Simulation summary

When hexagonal ScCu₂Al₃ in P6/mmm is calculated with PBEsol, the volume is 15.4 Å³/atom.
When UNi4Zn in F-43m is calculated with r2SCAN-L, the reflectance at 589 nm is 59.48 %, the refractive index at 589 nm is 3.514, the extinction coefficient at 589 nm is 3.784, the refractive index at 193 nm is 1.271 and the extinction coefficient at 193 nm is 2.471.
When cubic ScIrCoSn in F-43m is calculated with r2SCAN+rVV10, the density of states within about 0.2 eV of the Fermi level is 0.305 states/eV per atom, the mean Fermi velocity is 5.576 10⁵ m/s, the spin polarisation near the Fermi level is 67.79 % and the largest spin moment on one atom is 1.385 μB.
We ran rVV10 on triclinic C₁₀H₈N₂S in P-1 (at 4.5 gigapascals) (remark: without LO-TO splitting) and found that its top optical phonon is 3192 cm-1.
When orthorhombic Be₈HfTa₃ in Fmmm is calculated with PBEsol, the bulk modulus is 166 GPa.
When Cr3Co in Pm-3n (+1.6% uniaxial strain along [001], other dimensions held) is calculated with r2SCAN, the calculated band gap is 0.00 eV.
We ran PET-MAD-S 1.6 (machine-learned potential) on cubic Hf₄Zr₄Mo₃WIr₄ in P-43m ((001) in-plane biaxial strain of +3%, no out-of-plane cell relaxation) and found that its energy relative to the unstrained cell is 36.86 meV/atom and its mean in-plane stress, positive in tension is 10.51 GPa.
When cubic Cd₃SbBr₃ in Pm-3m is calculated with PBEsol, the density of states within about 0.2 eV of the Fermi level is 0.173 states/eV per atom.
We ran r2SCAN on InAlW2O8 in P-3m1 (remark: doubtful) and found that its hole mass (harmonic mean over directions) is 3.218 m_e.
When monoclinic Ta₂NbRe₄ in C2/m is calculated with vdW-DF2, the volume is 17.1 Å³/atom.
When orthorhombic C₄H₁₂Si in Pnma is calculated with LDA (remark: doubtful: the pseudopotential, basis or grid may have caused an error), the mean electron mass is 0.78 m_e.
We ran PBEsol on cubic ScAuLiAl in F-43m and found that its elastic constant C44 is 90.44 GPa, its Poisson's ratio (Hill average) is 0.239, its longitudinal speed of sound in a polycrystal is 5.078 km/s, its transverse speed of sound in a polycrystal is 2.972 km/s and its elastic Debye temperature is 388.3 K.
We ran PBEsol on cubic Co₄CuIn in F-43m and found that its lowest optical phonon at the zone centre (negative if imaginary) is 109.9 cm⁻¹.
When LiHg2AlSe4 in I-4 is calculated with r2SCAN, the elastic constant C13 is 36.77 GPa, the elastic constant C33 is 57.58 GPa, the elastic constant C44 is 22.05 GPa, the Poisson's ratio (Hill average) is 0.332, the longitudinal speed of sound in a polycrystal is 3.337 km/s and the transverse speed of sound in a polycrystal is 1.675 km/s.
We ran PBEsol on tetragonal FeNi₄Zn₃ in P4/mmm and found that its lattice constant a is 2.601 Å, its lattice constant c is 13.38 Å, its density is 8.927 g/cm³, its mean distance to the nearest neighbour is 2.477 Å, its shortest distance from Ni to its first shell of neighbours is 2.453 Å and its longest distance from Ni to its first shell of neighbours is 2.601 Å.
When tetragonal SrCuSeF in P4/nmm ((001) plane strained biaxially by -1.5%) is calculated with PBEsol, the median energy of the optical transitions is 5.188 eV, the energy relative to the unstrained cell is 2.971 meV/atom and the mean in-plane stress, positive in tension is -1.658 GPa.
We ran HSE06 on monoclinic La₂AgN₂O in C2/m and found that its calculated smallest direct gap is 0.946 eV.
We ran PET-OMAD-S (machine-learned potential) on monoclinic Ti₂NbVO₈F₂ in Cm and found that its volume is 15.0 Å³/atom.
When BaCa2NP in P4/mmm (at 1.5 GPa) is calculated with r2SCAN, the volume is 24.0 Å³/atom.
We ran PET-OMat-S (machine-learned potential) on monoclinic Al₅S₆ in C2/m and found that its bulk modulus is 65 GPa.
We ran PET-OMat-S (machine-learned potential) on hexagonal Y₂Cu₂S in P-6m2 and found that its elastic constant C44 is 21.10 GPa, its Poisson's ratio (Hill average) is 0.354, its longitudinal speed of sound in a polycrystal is 4.542 km/s, its transverse speed of sound in a polycrystal is 2.160 km/s and its elastic Debye temperature is 263.7 K.
When C26H16O2 in P21/c (+2% biaxial strain in the (010) plane) is calculated with HSE06+D3(BJ) (remark: doubtful: the cell isn't fully relaxed), the calculated smallest direct gap is 2.622 eV, the hole mass (harmonic mean over directions) is 2.096 m_e, the energy relative to the unstrained cell is 0.379 meV/atom and the mean in-plane stress, positive in tension is 0.380 GPa.
When hexagonal NiZn₂Al in P6₃/mmc is calculated with PBEsol, the volume is 13.5 Å³/atom.
When monoclinic FeCoPd₄Ni₅ in Cm ((001) plane strained biaxially by +3%) is calculated with BEEF-vdW, the density of states within about 0.4 eV of the Fermi level is 1.121 states/eV per atom, the spin polarisation near the Fermi level is -64.42 % and the largest spin moment on one atom is 2.957 μB.
When tetragonal LaScOSe₂ in P4/nmm is calculated with MGGAC, the mean electron mass is 0.49 m_e.
When Pu3Sn in P4mm (+1.5% biaxial strain in the (100) plane) is calculated with HSE06 (remark: doubtful: the result may have an error that comes from the set-up or the analysis), the largest spin moment on one atom is 5.244 μB.
When In3AlNAs3 in R3m is calculated with PBEsol, the energy of formation is 0.00 eV/atom.
When orthorhombic Bi₂SbS₄ in Imma (-2% uniaxial deformation along [100]) is calculated with LDA, the density of states within about 0.4 eV of the Fermi level is 0.318 states/eV per atom.
In the lab, unstrained SiO2 (phase not stated) shows a band gap of 9.1 eV (298 K). When hexagonal SiO₂ in P6₃22 (-0.8% uniaxial deformation along [11-20]) is calculated with TASK, the calculated band gap is 8.61 eV.
We ran r2SCAN on monoclinic Ba₂Ir₃Pt in C2/c (remark: doubtful) and found that its energy relative to the R-3m order is 0.791 meV/atom.
We ran HSE06 on orthorhombic Ti₂NbNi₃Cu₃Al₃ in Imm2 (at 5 gigapascals) and found that its volume is 12.8 Å³/atom.
We ran r2SCAN+D3(BJ) on trigonal TiVSn₂S₈ in P-3m1 and found that its net moment is 0.08 μB/atom.